First-principles data

Compound & Symmetry & Theory & Remark & Volume [Å³ per atom] \\
\hline
In4GaBi5 & R3m & PET-MAD-S 1.6 (machine-learned potential) & - & 37 \\
MnFe2Co & C2/m & SevenNet-0 (machine-learned potential) & doubtful: it relaxed to a cell whose proportions differ from the given one's by over 8% & 11 \\
YSc2InN4 & P2/m & PET-MAD-S 1.6 (machine-learned potential) & - & 13 \\
HgZnPI & P3m1 & PBE+D3(BJ) & - & 27 \\